## amorphous InGaZnO4 (a-InGaZnO4), Zn atom (neighbours O at 1.88, 1.90 and 2.02 Å; H at 1.73 Å; nearest metal Zn at 2.71 Å; 1.73 Å from the defect) at interstitial H (charge 0; as H on metal; nearest metals Zn at 1.7 Å, Zn at 1.7 Å, Ga at 3.1 Å, Ga at 3.2 Å and Zn at 3.4 Å)
HSE06 on r2SCAN geometries results
remark: a learned potential made the glass; the structure isn't a minimum in HSE06; the isotropic part lacks core polarization; this form is never the stable one in HSE06
⁶⁷Zn isotropic hf coupling: -51.3 MHz
⁶⁷Zn hyperfine tensor eigenvalue closest to zero: -36.7 MHz
intermediate-magnitude principal component of the zinc-67 hyperfine interaction: -49.7 MHz
⁶⁷Zn hyperfine principal value (largest in magnitude): -67.4 MHz

## non-crystalline Ga-Zn oxide of metal composition Ga:Zn = 1:5, Zn atom (neighbours O at 1.83, 1.90 and 2.03 Å; H at 1.68 Å; nearest metal Zn at 2.71 Å; 1.68 Å from the defect) at interstitial H (charge 0; as H on metal; nearest metals Zn at 1.7 Å, Zn at 1.8 Å, Zn at 3.0 Å, Zn at 3.1 Å and Zn at 3.3 Å)
HSE06 on r2SCAN geometries results
remark: a learned potential made the glass; the isotropic part lacks core polarization; this form is never the stable one in HSE06
⁶⁷Zn isotropic hf coupling: -88.0 MHz
⁶⁷Zn hyperfine tensor eigenvalue closest to zero: -71.0 MHz
intermediate-magnitude principal component of the zinc-67 hyperfine interaction: -82.0 MHz
⁶⁷Zn hyperfine principal value (largest in magnitude): -110 MHz